Calculated properties

(Nd, F) co-doped anatase TiO$_{2}$ (1 Nd_Ti + 1 F_O in 8 f.u.), most stable ordering identified (Cm), optimized at zero stress by r2SCAN+rVV10 (remark: not checked against measurements) => shortest lattice constant 3.769 Å, middle lattice constant 3.784 Å, longest lattice constant 10.283 Å, volume per formula unit 36.65 Å³, largest displacement from an ideal site 0.81 Å
NdAlO$_{3}$ ilmenite, fully optimized at 0 GPa, R-3 space group by r2SCAN+rVV10 (remark: not checked against measurements; the ilmenite-type cell's phonons weren't tested) => shortest lattice constant 5.271 Å, middle lattice constant 5.271 Å, longest lattice constant 14.916 Å, volume per formula unit 59.82 Å³, largest displacement from an ideal site 0.18 Å